First-principles data

HfMnLaO5 [Pbam] was studied in r2SCAN+U, where its cell volume per atom equals 13.4 Å3/atom.
LiK2CsGe2Si2 [Cmcm] was studied in r2SCAN, where its cell volume per atom equals 31.5 Å3/atom.